Calculated properties

## La₃GeS₂ (#164)
r2SCAN+rVV10 results
quadrupole coupling size (S): 1.50 MHz
highest NQR line (S): 0.748 MHz

## ordered Cs₀.₅K₂.₅OI (#65)
r2SCAN+rVV10 results
quadrupole coupling size (O): 0.958 MHz
highest NQR line (O): 0.287 MHz
field gradient Vzz (I): 3.78 ×10²¹ V/m²
field gradient's asymmetry (I): 0.08
quadrupole coupling size (I): 62.8 MHz
highest NQR line (I): 18.8 MHz

## C₁₀H₄Cl₄N₂O₂ (#15)
r2SCAN+rVV10 results
quadrupole coupling size (N): 3.93 MHz
highest NQR line (N): 3.01 MHz

## Ca2ThSi8O20 (I422)
r²SCAN results
quadrupole coupling size (Th): 3375 MHz
highest NQR line (Th): 1013 MHz
field gradient Vzz (Si): -2.98 ×10²¹ V/m²
field gradient's asymmetry (Si): 0.44